Calculations on orthorhombic Mg2ZnAs2 (Ibam) (ε_[001] = -1.5%, uniaxial) with HSE06 yield a calculated electronic band gap of 0.4 eV.
With LDA, we obtain for orthorhombic VFeIrNi (Pmmm) (biaxially strained by +1% in the (001) plane) (remark: doubtful) an electronic DOS in a window of about ±0.2 eV centered on the Fermi energy of 0.667 states/eV per atom, an avg. Fermi velocity vF of 3.004 10⁵ m/s, a spin polarization around the Fermi energy of -38.69 % and a maximum local spin moment of 1.904 Bohr magnetons.
Calculations on Zr5BSn3 (P63/mcm) (+0.5% uniaxial strain along [1-100]) with r2SCAN yield an average lateral strain of -0.117 %.
Calculations on NaCuIn2Se2Te2 (C2) with PET-OMAD-S+D3(BJ) (machine-learned potential) yield a ΔHf of -0.4 eV/atom.
With PBEsol, we obtain for monoclinic BaAu2Al2 (C2/m) (at a pressure of 0.5 GPa) a volume of 23 Å³ per atom.
Calculations on orthorhombic Cs2BaClI3 (Immm) with mBJ yield a calculated minimum direct energy gap of 5.123 eV.
With BLYP, we obtain for RhN2 (Pnnm) an electronic DOS in a window of about ±0.2 eV centered on the Fermi energy of 0.546 states/eV per atom.
Calculations on tetragonal V5RhZn2 (P-4m2) with MACE-MPA-0 (machine-learned potential) (remark: without LO-TO splitting) yield a highest optical phonon frequency at Γ of 210 1/cm.
Calculations on orthorhombic Ni4In (Imma) with HSE06 yield a calculated electronic band gap of 0.0 eV.
With PBEsol, we obtain for orthorhombic RuPd4CoSi3 (Amm2) a ΘD (elastic) of 299.6 K.
Calculations on rhombohedral Mg2ZrTiO6 (R3) (biaxially strained by +1.2% in the (11-20) plane) with r2SCAN yield a lattice parameter a of 5.210 angstrom, a lattice parameter c of 28.33 angstrom, a ρ of 4.290 g/cc, an average nearest-neighbor distance ⟨dNN⟩ of 1.969 angstrom, a minimum distance from O to its nearest neighbors of 1.875 angstrom and a longest O bond length in the first coordination shell of 2.249 angstrom.
With PET-OMat-S (machine-learned potential), we obtain for CdZn4S2Se3 (Imm2) a volume of 23 Å³ per atom.
With PBEsol+DMFT, we obtain for Li2NbF6 (P312) a largest local d moment surviving at long times in the paramagnet of 0.933 Bohr magnetons and a largest unscreened (instantaneous) d-shell local moment of 1.336 Bohr magnetons.
With PBEsol+DMFT, we obtain for monoclinic Mn2Ru2PtNi3 (C2/m) a largest local d moment surviving at long times in the paramagnet of 3.421 Bohr magnetons and a largest unscreened (instantaneous) d-shell local moment of 3.611 Bohr magnetons.
With PBEsol, we obtain for tetragonal Sc2TiN3 (I4/mmm) an electronic DOS in a window of about ±0.4 eV centered on the Fermi energy of 0.227 states/eV per atom.
Calculations on orthorhombic Sc8Ru6CoRh (Cmmm) (ε_[010] = +4.5%, uniaxial) with PBEsol yield an electronic DOS in a window of about ±0.4 eV centered on the Fermi energy of 0.807 states/eV per atom, a strain-induced change in total energy of 19.22 meV atom⁻¹ and a uniaxial stress (tension positive) of 8.123 GPa.